Computed values

* monoclinic HfO2 [P21/c, monoclinic], pair made of an oxygen-site vacancy and an indium substitutional on hafnium (V_{O}–In_{Hf}), charge -2, spin 1/2, on the O site with 3 Hf at a mean 2.08 Å, about C1 symmetry, nucleus: Hf with 7 O at 2.04 to 2.26 Å, 5.8 Å from the atom with the most spin: DD-PBE0 on HSE06 geometries (remark: hardly checked against measurements for such a metal; the orbital term is left out, and may be large; the isotropic part lacks core polarization) isotropic ¹⁷⁷Hf hyperfine coupling a 9.97 MHz, axial ¹⁷⁷Hf hyperfine coupling b (A∥ = a + 2b) -0.35 MHz